{"formula": "Na2ZnSnSeS3", "sg": "Cm", "xc": "PET-OMat-S (machine-learned potential)", "transverse speed of sound in a polycrystal [km/s]": 1.673, "elastic Debye temperature [K]": 188.6}
{"formula": "ordered Mg0.5Zn0.5ZrBi", "sg": "Imma", "xc": "PET-OMAD-S (machine-learned potential)", "transverse speed of sound in a polycrystal [km/s]": 1.861, "elastic Debye temperature [K]": 216.7}
{"formula": "Ti4CuAgAl6", "sg": "C2/m", "xc": "EAM (force field)", "remark": "doubtful: it relaxed to a cell whose proportions differ from the given one's by over 8%", "transverse speed of sound in a polycrystal [km/s]": 2.450, "elastic Debye temperature [K]": 319.0}
{"formula": "Mg2Sc2N2SO", "sg": "I4/mmm", "xc": "HSE06", "transverse speed of sound in a polycrystal [km/s]": 5.545, "elastic Debye temperature [K]": 790.8}